Simulation summary

## rock-salt LaTe (Fm3̄m)
PET-OMAD-S (machine-learned potential) results
bulk modulus K: 78 GPa
expt.: bulk modulus 60.6 GPa